compound & system & theory & remark & result \\
\hline
amorphous HfO₂ surface bearing 6.7 OH groups per nm² & reaction O-[C3H9Si]* + GaCl3 → O-GaCl2* + [C3H9Si]Cl at a full inhibitor layer of (dimethylamino)trimethylsilane (bound by SiMe3(NMe2) + H* → SiC3H9* + C2H7N; 2.5 per nm²), 1.19 nm² cell, gas at 10 Pa & transition-state theory on ωB97M-V//r2SCAN+rVV10 & not checked against measurements; one patch of a glass that a learned potential made; with estimated vibrations & log10 of the rate constant of the reaction from the adsorbed state in s⁻¹ (250 °C) -6.7 \\
clean TiN(100) & reaction [C4H9S]* + GaMe3 → Me* + [C4H9S]GaMe2 (GaMe3 = trimethylgallium) at a full inhibitor layer of butanethiol (bound by BuSH → C4H9S* + ½ H2; 5.6 per nm²), 1.78 nm² cell, gas at 10 Pa & transition-state theory on rev-vdW-DF2//r2SCAN+rVV10 & not checked against measurements; from a constrained structure, not a true saddle; its electronic state is in doubt; the products lie above the transition state; the reference layer relaxed to a lower form; the top may be a constrained point on the way into the layer; with estimated vibrations & log10 of the rate constant of the reaction from the adsorbed state in s⁻¹ (250 °C) -9.4 \\
clean (0001) facet of Ru & reaction [C8H20NSi]* + Ru(EtCp)2 → EtCp* + [C8H20NSi]Ru(EtCp)* (Ru(EtCp)2 = bis(ethylcyclopentadienyl)ruthenium) at a full inhibitor layer of (tert-butyl)(dimethylamino)dimethylsilane (bound by SiMe2(tBu)(NMe2) → SiC8H20N* + ½ H2; 1.9 per nm²), 1.57 nm² cell, gas at 10 Pa & transition-state theory on optB88-vdW//r2SCAN+rVV10 & not checked against measurements; from a constrained structure, not a true saddle; with estimated vibrations & log10 of the rate constant of the reaction from the adsorbed state in s⁻¹ (250 °C) -40.9 \\
amorphous SiO2 with 4.1 OH per nm² & reaction O-[C3H9Si]* + NiCp2 → O-Ni(C5H5)* + [C3H9Si]C5H5 (NiCp2 = bis(cyclopentadienyl)nickel) at a full inhibitor layer of (dimethylamino)trimethylsilane (bound by SiMe3(NMe2) + H* → SiC3H9* + C2H7N; 2.8 per nm²), 1.45 nm² cell, gas at 10 Pa & transition-state theory on optB88-vdW//r2SCAN+rVV10 & not checked against measurements; one patch of a glass that a learned potential made; the slab has a lower form; with estimated vibrations & log10 of the rate constant of the reaction from the adsorbed state in s⁻¹ (250 °C) -18.4 \\
clean (110) facet of W & reaction WF6 → WF5* + F* at a full inhibitor layer of aniline (bound by aniline → C6H6N* + ½ H2; 2.7 per nm²), 1.48 nm² cell, gas at 10 Pa & transition-state theory on rev-vdW-DF2//r2SCAN+rVV10 & not checked against measurements; from a constrained structure, not a true saddle; the adsorbed precursor is ionized, so this holds only at about one per cell; the inhibitors move aside, over an unknown barrier; the top may be a constrained point on the way into the layer; with estimated vibrations & log10 of the rate constant of the reaction from the adsorbed state in s⁻¹ (400 °C) 8.3 \\
clean (111) facet of Cu & reaction [C2H3O2]* + HfI4 → I* + [C2H3O2]HfI3* at a full inhibitor layer of acetic acid (bound by AcOH → C2H3O2* + ½ H2; 6.7 per nm²), less one molecule per cell,, 1.48 nm² cell, gas at 10 Pa & transition-state theory on optB88-vdW//r2SCAN+rVV10 & not checked against measurements; from a constrained structure, not a true saddle; the top may be a constrained point on the way into the layer; with estimated vibrations & log10 of the rate constant of the reaction from the adsorbed state in s⁻¹ (250 °C) 4.8 \\
amorphous Si₃N₄ surface with 4.3 NH₂ nm⁻² and 4.3 NH nm⁻² & reaction Ru(acac)2(CO)2 → Ru(acac)2(CO)* + CO (Ru(acac)2(CO)2 = bis(acetylacetonato)dicarbonylruthenium), 2.33 nm² cell, gas at 10 Pa & transition-state theory on ωB97M-V//r2SCAN+rVV10 & r2SCAN+rVV10 missed its lab check on sticking probabilities; its edge-sharing tetrahedra may be unusually reactive; one patch of a glass that a learned potential made; the saddle may be that of another motion; the slab has a lower form; with estimated vibrations & log10 of the rate constant of the reaction from the adsorbed state in s⁻¹ (250 °C) -4.0 \\
model of the native oxide film on cobalt, wurtzite CoO(0001) with bridging OH at a surface density of 5.7 nm⁻² & reaction Ru(tmm)(CO)3 → C7H5O3Ru* + H* (by C-H scission, and then H2O leaves to the gas; Ru(tmm)(CO)3 = tricarbonyl(trimethylenemethane)ruthenium) at a full inhibitor layer of butanethiol (bound by BuSH + OH* → C4H9S* + H2O; 5.7 per nm²), less one molecule per cell,, 1.40 nm² cell, gas at 10 Pa & transition-state theory on rev-vdW-DF2//r2SCAN+rVV10 & not checked against measurements; from a constrained structure, not a true saddle; the highest top is that of the by-product's leaving; the true top may be higher; this method nearly closes the oxide's gap; with estimated vibrations & log10 of the rate constant of the reaction from the adsorbed state in s⁻¹ (250 °C) -19.2 \\
clean (110) facet of Mo & reaction [C8H18O3P]* + Mo(CO)6 → [C8H18O3P]Mo(CO)5* + CO at a full inhibitor layer of octylphosphonic acid (bound by OctPO3H2 → PC8H18O3* + ½ H2; 5.9 per nm²), less one molecule per cell,, 1.54 nm² cell, gas at 10 Pa & transition-state theory on optB88-vdW//r2SCAN+rVV10 & not checked against measurements; from a constrained structure, not a true saddle; the reference layer relaxed to a lower form; with estimated vibrations & log10 of the rate constant of the reaction from the adsorbed state in s⁻¹ (250 °C) -48.7 \\
silicon (100)-(2×1) surface in which every dimer carries one NH₂ group and one hydrogen atom (NH₂ always on the same side of the row) & reaction MoCl5 → MoCl5* (in which the surface's Si-Si bond parts), 1.18 nm² cell, gas at 10 Pa & transition-state theory on rev-vdW-DF2//r2SCAN+rVV10 & this method missed its lab check on sticking probabilities; includes a rearrangement of the surface; the adsorbed molecule has a nearly broken bond; with estimated vibrations & log10 of the rate constant of the reaction from the adsorbed state in s⁻¹ (250 °C) -1.2 \\
amorphous WO3 with 4.1 OH per nm² (a model of tungsten's native oxide), carrying the product of MoO2(acac)2 → MoO2(acac)* + acac* & reaction MoO2(acac)* + H2 → (MoO2(acac)·H2)* (with its H-H bond parted), 1.46 nm² cell, gas at 10 Pa & transition-state theory on HSE06-D3(BJ)//r2SCAN+rVV10 & not checked against measurements; a spin crossing wasn't calculated; one patch of a glass that a learned potential made; the path was followed in a higher electronic state; the precursor's own reaction is doubtful; with estimated vibrations & log10 of the rate constant of the reaction from the adsorbed state in s⁻¹ (250 °C) -5.2 \\
amorphous Al2O3 with 7.2 OH per nm² & reaction [C6H6N]* + GaCl3 → Cl* + [C6H6N]GaCl2 at a full inhibitor layer of aniline (bound by aniline + OH* → C6H6N* + H2O; 4.5 per nm²), less one molecule per cell,, 1.11 nm² cell, gas at 10 Pa & transition-state theory on HSE06-D3(BJ)//r2SCAN+rVV10 & not checked against measurements; from a constrained structure, not a true saddle; one patch of a glass that a learned potential made; the slab has a lower form; with estimated vibrations & log10 of the rate constant of the reaction from the adsorbed state in s⁻¹ (250 °C) 4.7 \\
clean (0001) facet of Co & reaction Si(nPr)(OMe)3 → Si(nPr)(OMe)2* + OMe* (Si(nPr)(OMe)3 = trimethoxy(propyl)silane), 1.47 nm² cell, gas at 10 Pa & transition-state theory on optB88-vdW//r2SCAN+rVV10 & r2SCAN+rVV10 missed its lab check on sticking probabilities; a higher saddle may lie on the way; a lower path may exist & log10 of the rate constant of the reaction from the adsorbed state in s⁻¹ (250 °C) 3.0 \\